Calculated properties

TASK gives interstitial C near the interface of nitrided SiO2 on the polar faces of 4H-SiC (1.2 Å into the amorphous SiO2 from interface 1, the Si face, (0001), of 4H-SiC against nitrided SiO2, bonded to 1 C + 1 H at charge +2, bonded to 1 C + 1 H + 2 Si at charge -2) (remark: one site in one model; the defect moves or rebonds away from this site; the same calculation in HSE06 missed its lab check) an ε(+1/0) − E_VBM, 4H-SiC of 0.60 eV and an ε(0/-2) − E_VBM, 4H-SiC of 2.79 eV.